First-principles data

Calculations on ScGa2 [P6/mmm] with SevenNet-0 (machine-learned potential) yield a formation energy of -0.6 eV/atom.
Calculations on AuAgF4 [Pmmn, orthorhombic] (2 + 2 superlattice) with PBEsol+D3 (remark: doubtful: it includes the strain energy of another functional's geometry) yield a formation energy of -0.8 eV/atom.